First-principles data

With HSE06, we obtain for Ga2AgCuBr8 (No. 5) (at 6 GPa) a computed lowest direct bandgap of 3.450 eV.

Calculations on LiHfIrGe (F-43m) (+3% shear strain between [001] and [110]) with WC yield a computed lowest direct bandgap of 1.285 eV.

With HSE06, we obtain for Au2InAsS4 (No. 1) a computed lowest direct bandgap of 2.067 eV.

With HSE06, we obtain for Al3Ga4N7 (No. 160) (on the lattice of Sc4Al3N7) a computed lowest direct bandgap of 2.637 eV.

Calculations on Al2Ga2SbAs3 (Pmm2) (-0.75% biaxial strain in the (001) plane) with DD-RSH-CAM yield a computed lowest direct bandgap of 1.442 eV.

Calculations on Cs2SnBrCl3I2 (Fmm2) with PBEsol yield a computed lowest direct bandgap of 0.944 eV.

Calculations on Ag2InGaSeTe3 (P1) (at 6 GPa) with HISS+SOC yield a computed lowest direct bandgap of 1.604 eV.

With HSE06, we obtain for Pb2SrO2Br2 (No. 12) (on the lattice of SrPb2O2Cl2) a computed lowest direct bandgap of 3.301 eV.

With HSE06, we obtain for Cs2Y2S3Te (P3m1) (-4.5% biaxial strain in the (0001) plane) a computed lowest direct bandgap of 1.750 eV.

Calculations on SnS2 (tin disulfide) (No. 58) with HISS yield a computed lowest direct bandgap of 1.107 eV. In experiments on SnS2 (CdI2 type (C6), P-3m1), the smallest direct gap is 2.88 eV (direct transition, optical absorption).

With HSE06, we obtain for BAl2P2As (No. 156) a computed lowest direct bandgap of 1.414 eV and a hole effective mass (harmonic mean over directions) of 0.319 m_e.

With HISS, we obtain for Mo2YLaN6 (No. 38) (-0.75% biaxial strain in the (010) plane) a computed lowest direct bandgap of 2.271 eV.